Computed values

indium gallium arsenide (In5Ga3As8) in No. 6, neutral vacant As site (Va_As) (site 5 of 8), 32-atom cell | HSE06 (remark: doubtful) | net spin magnetic moment per cell 0.250 Bohr magnetons | maximum spin magnetic moment on a single atom 0.033 Bohr magnetons
InSnVBr6 in P312, S substituting for Br, 1 in 18 | PBEsol | net spin magnetic moment per cell 5 Bohr magnetons | maximum spin magnetic moment on a single atom 1.971 Bohr magnetons
Zn2MnPN4 in No. 42, substitutional Si impurity at the P site (Si_P), 1 in 4 | r2SCAN (remark: doubtful) | net spin magnetic moment per cell 0.315 Bohr magnetons | maximum spin magnetic moment on a single atom 3.465 Bohr magnetons
chalcopyrite MgSiP2, substitutional Nb impurity at the Si site (Nb_Si), 1 in 10 | GAM | net spin magnetic moment per cell 0.995 Bohr magnetons | maximum spin magnetic moment on a single atom 0.662 Bohr magnetons
In2Al3P2As3 in No. 8, neutral vacant P site (Va_P) (next to 2 Al and 2 In), 30-atom cell | PBEsol (remark: doubtful) | net spin magnetic moment per cell 0.229 Bohr magnetons | maximum spin magnetic moment on a single atom 0.014 Bohr magnetons
Y-Mn-Pt compound YMnPt6 in No. 123, substitutional Cu impurity at the Pt site (Cu_Pt) (next to 4 Mn and 8 Pt), 1 in 24 | r2SCAN (remark: doubtful) | net spin magnetic moment per cell 18.65 Bohr magnetons
KMo2O2Cl7 in No. 15, substitutional F impurity at the Cl site (F_Cl) (site 4 of 4), 1 in 14 | WC | net spin magnetic moment per cell 4 Bohr magnetons | maximum spin magnetic moment on a single atom 0.802 Bohr magnetons
MgVO3 in Cmcm, Se substituting for Mg, 1 in 8 | PBEsol | net spin magnetic moment per cell 6 Bohr magnetons | maximum spin magnetic moment on a single atom 0.728 Bohr magnetons